| Formula | Symmetry | System | Functional | Result |
|---|---|---|---|---|
| LiSbTe2 | R-3m, rhombohedral | - | PET-OMAD-S (machine-learned potential) | elastic constant C44 26.15 GPa |
| InAlPAs | R3m, rhombohedral | - | PET-MAD-S 1.6+D3(BJ) (machine-learned potential) | lowest optical phonon at the zone centre (negative if imaginary) 71.50 cm⁻¹ |
| Ca2ZnN2 | I4/mmm, tetragonal | -2.4% [110] uniaxial strain | optB88-vdW | energy relative to the unstrained cell 4.578 meV/atom; uniaxial stress, positive in tension -3.918 GPa |
| CdZnS2 | P3m1 | +1% biaxial strain in the (0001) plane | WC | calculated smallest direct gap 1.300 eV |
| ScVBr6 | P-31m | - | r²SCAN | density of states within about 0.2 eV of the Fermi level 0.671 states/eV per atom; spin polarisation near the Fermi level 100 %; largest spin moment on one atom 1.865 μB |
| ordered ZnS0.8Se0.2 | I-4m2, tetragonal | - | optB88-vdW | hole mass (harmonic mean over directions) 0.372 m_e |
| ordered TiGe0.5Si1.5 | C222, orthorhombic | - | PET-OMat-S (machine-learned potential) | energy of formation -0.51 eV/atom |
| B2 YZn | Pm-3m | - | GGA-PBE | density of states within about 0.2 eV of the Fermi level 1.122 states/eV per atom; mean Fermi velocity 3.097 10⁵ m/s |